- Ba2LaRhO6 [C2/m]: vdW-DF-cx net magnetic moment 0.19 μB per atom
- MnCuCo4Sn2 [P4/mmm], +1.5% biaxial strain in the (001) plane: DFT-r2SCAN (remark: doubtful: it relaxed to a cell whose proportions differ from the given one's by over 8%) net magnetic moment 0.99 μB per atom
- Ni3Pb [Pm-3m], on the lattice of Pd3Pb: BLYP net magnetic moment 0.00 μB per atom
- FeCo4Sn [C2/m]: DFT-PBEsol net magnetic moment 1.25 μB per atom
- MnFe5Cd4 [P4/mmm], on the lattice of MnFe5Ga4: OFR2 net magnetic moment 1.12 μB per atom
- Ni5In [Cmmm], spins ferromagnetic: WC net magnetic moment 0.21 μB per atom
- Mn3Si [Pm-3n], on the lattice of Mo3Si: LAK net magnetic moment 2.83 μB per atom
- CaCu3O4 [Cmmm], -1.5% uniaxial strain along [010], other dimensions held: WC net magnetic moment 0.00 μB per atom
- NdNiAl2 [Cmcm], +1% uniaxial strain along [001]: DFT-PBEsol (remark: doubtful: the run may have ended in a false, metastable or unconverged electronic or spin state) net magnetic moment 0.91 μB per atom
- Ti3MnS6 [R-3]: DFT-HSE06 net magnetic moment 0.31 μB per atom
- MnCo2Se4 [C2/m]: optB88-vdW net magnetic moment 0.65 μB per atom
- V3Cr2C2N3 [R3m]: DFT-r2SCAN net magnetic moment 0.69 μB per atom